Simulation summary

Tantalum-site beryllium (BeTa) in tetragonal Ta4N5 [I4/m] was studied in r2SCAN, where its Be Bader charge equals 1.74 e, its Be magnetic moment equals 0 μB, its relaxation volume ΔV_rel equals -2.5 Å³ and its minimum Be-N distance equals 1.69 Å.
Within r²SCAN+rVV10, a 2-atom Pt cluster on the bare NiAl(110) surface (lowest-energy structure lying parallel to the surface) is found to have a shortest Pt-Pt internuclear distance in the cluster of 2.72 Å, a shortest adsorbate–Al(surface) distance of 2.37 Å, a net Bader charge of the cluster of -2.44 e, a net spin magnetisation of the cluster by Hirshfeld partitioning of 0.2 μB and an adhesion energy of the cluster to the support, without cluster relaxation energy (positive = attractive) of 8.94 eV.
Within r2SCAN, a metal with a share of the trapped electrons at interstitial H (charge -1; with two electrons trapped on metals) in amorphous In-Ga-Zn oxide (In:Ga:Zn = 1:3:2) (remark: such values missed their lab check; a learned potential made the glass; some sites include a lasting rearrangement of the glass; most sites are probably less stable than at charge +1) is found to have a ⁷¹Ga nuclear quadrupole coupling constant C_Q (largest absolute value, 20 sites with Ga in that position) of 41.3 MHz and a 1σ width of the distribution of ⁷¹Ga quadrupolar coupling magnitudes C_Q over 20 sites where that atom is gallium of 8.0 MHz.
Within PBEsol on r²SCAN+rVV10 geometries, perovskite CaTiO3:In,F (1 In_Ti + 1 F_O per 8 f.u.) (most stable configuration found, fully relaxed, P1 symmetry, pseudocubic a ≤ b ≤ c) (remark: this method missed its lab check) is found to have an optical dielectric constant along the a axis of 5.67, an ε∞ along b of 5.69 and a high-frequency dielectric constant along c of 5.49.
Within ωB97M-V/C-PCM//B3LYP-D4, H3PO4-mediated Al–Sb bond scission in the AlSb model cluster Al(OH)2(H2O)-SbH2 in water (3 additional explicit water molecules, 1 M etchant, pathway in which the metal first binds the incoming group) (remark: this method missed its lab check; the metal has fewer neighbors than in many solids, so may react far more easily than its film; the metal may hold too few waters; ωB97M-V's barriers on metals are below measured ones) is found to have a Gibbs free energy of activation ΔG‡ at 25 °C for the greatest climb from the reactants or any previously reached minimum of 31.2 kJ mol⁻¹ and a base-10 logarithm of the per-bond Eyring rate in s⁻¹ at 25 °C and an etchant concentration of 1 mol L⁻¹ of 7.3.
an orthorhombic (Pca2_1) Hf0.5Zr0.5O2(001) ferroelectric capacitor with Ti-terminated TiN(111) electrodes at zero bias (8 cation planes thick, ordered alloy, rock-salt TiN strained to fit the film, abrupt single-domain model, polarization counted from cubic fluorite, with La in place of all the outermost cations and 1/2 O removed for each outermost cation at its top interface, polarized away from the top interface) was studied in LDA on r²SCAN+rVV10 geometries (remark: not checked against measurements; the film became distorted at an interface), where its E⊥ in the film (normal to the film plane, negative if opposing P) equals -7.4 MV/cm.
Within r2SCAN, Co on the Al site at the coincidence interface between NiAl(110) and O-terminated α-quartz SiO2(0001) (solute replacing Al, d = 3.4 Å from the interface plane, solute density 1/1.74 nm⁻², coincidence cell 15:8, twist 30°, ε(SiO2) = 2.9%, 0.8%) (remark: not checked against measurements; an idealized interface, with no sites tried inside the SiO2; the partner has distorted) is found to have a ΔE_seg from a substitutional site in bulk NiAl (negative = attractive) of -0.09 eV.
Within RPBE//rev-vdW-DF2, the reaction MoCl4* + SiI3* → MoCl3* + SiClI3* on the Si-terminated Mo5Si3(110) surface (remark: a bond is so stretched that an adsorbate may be little more than its pieces; close to its periodic image, so may depend on the cell's size; the barrier may be far too high, as the path may not begin at the reactant's lowest pose; the path may not begin at the reactant's pose; only an estimate, as no saddle converged; further bonds break past the saddle) is found to have an activation energy relative to the separately adsorbed reactants of 1.78 eV.
Interstitial nickel (Ni(i)) in orthorhombic antimony selenide was studied in r²SCAN+rVV10 with HSE06 band edges (remark: a lower state may be missing), where its ZPL energy for electron capture by the +1 charge state equals 0.75 eV, its relaxation energy for electron capture in charge state +1 equals 0.18 eV, its avg. phonon energy (e⁻ capture at q = +1) equals 20 meV, its lower-bound Huang-Rhys factor for capture of an electron by the defect with charge +1 equals 9.4, its classical electron capture barrier ΔEb (initial charge +1) equals 0.43 eV and its 300 K emission peak width (FWHM) for capture of a CBM electron by the +1 charge state equals 0.24 eV.
Within PBEsol, the band of the up-and-down vibration of H bonded to three Mo (mixed with the in-plane vibration of H bonded to three Mo; one mode per cell) at the reacting site after the step BH3 → BH2* + H* on clean Mo(110) (simulation cell of 1.1 nm²) (remark: such values missed their lab check in r2SCAN+rVV10; the product may have lower forms) is found to have a harmonic vibrational frequency of 1164 1/cm.
the surface step SiH2OC(CH3)(CHC(CH3)(O))* → acac* + SiH2* on the Co/Si-terminated CoSi2(110) surface (acac: acetylacetonate) was studied in RPBE//rev-vdW-DF2, where its activation barrier relative to the adsorbed reactant equals 0.89 eV.
the aqueous oxidation of the Si-Si bond of SiH(OSiH3)(SiH3)-SiH3 (a cluster model of silicon's native oxide) by ClO⁻ (+3 explicit H2O, 1 M etchant, 1-step oxidation) was studied in B3LYP-D4/C-PCM (remark: this method missed its lab check; only the oxidant's O transfer was searched, and its Cl transfer may be much faster), where its Gibbs free energy at 25 °C of the upper point relative to the lower point (points taken from the ωB97M-V barrier) equals 55.1 kJ mol⁻¹.